Calculations on bismuth replacing tungsten (site 3 of 4) in ordered WSe1.75Te0.25 in Pm (Bi doping level: 25%) with GGA-PBE yield a computed energy separation between the highest filled and lowest empty states of 0.000 eV.

Calculations on molybdenum replacing niobium (site 1 of 2) in ordered Ta0.5Nb0.5P in Cm (Mo doping level: 16.7%) with PW91 yield a computed energy separation between the highest filled and lowest empty states of 0.000 eV.

With r2SCAN meta-GGA, we obtain for P substituting for S (next to 3 Ti) in TiSnS4 in P-3m1 (under -1.2% of biaxial strain in the (0001) plane, 1 in 16) a computed energy separation between the highest filled and lowest empty states of 0.000 eV.

Calculations on a neutral W vacancy in hexagonal WSi2 in P6222 (27-atom cell) with r2SCAN meta-GGA yield a computed energy separation between the highest filled and lowest empty states of 0.000 eV.

With DFT-LDA, we obtain for a neutral Ga vacancy in GaNbO4 in Pmc21 (24-atom cell) a computed energy separation between the highest filled and lowest empty states of 0.661 eV.

With HSE06 hybrid DFT, we obtain for Cu substituting for Zn in ZnSb2O4 in P42/mbc (1 in 4) a computed energy separation between the highest filled and lowest empty states of 3.619 eV, a total magnetization of the cell of 1 μ_B and a maximum local spin moment of 0.747 μ_B.

Calculations on Sn3Si15Ge16Sb2 in Cm (close pair) with GGA-PBE yield a computed energy separation between the highest filled and lowest empty states of 0.000 eV.

With GGA-PBE, we obtain for a neutral Ge vacancy (site 8 of 9) in Ge3Si in P3m1 (48-atom cell) a computed energy separation between the highest filled and lowest empty states of 0.000 eV.

Calculations on a neutral antimony-on-germanium antisite defect in GeBi2Sb2Te7 in P3m1 (supercell of 48 atoms) with DFT-LDA yield a computed energy separation between the highest filled and lowest empty states of 0.000 eV.

Calculations on arsenic replacing selenium (next to 3 Sb) in a sheet of GeSb2Se4 (6.25% As-doped, at an in-plane biaxial strain of +2.4%) with HSE06 hybrid DFT yield a computed energy separation between the highest filled and lowest empty states of 0.000 eV and a maximum local spin moment of 0.101 μ_B.

Calculations on Ge substituting for Ga in Ga4AsN3 in P-43m (1 in 16) with GGA-PBE yield a computed energy separation between the highest filled and lowest empty states of 0.000 eV.

Calculations on neutral interstitial lithium in ordered Sn0.75Si0.25 in P-4m2 (supercell of 32 atoms) with PBE+D3(BJ) yield a computed energy separation between the highest filled and lowest empty states of 0.000 eV.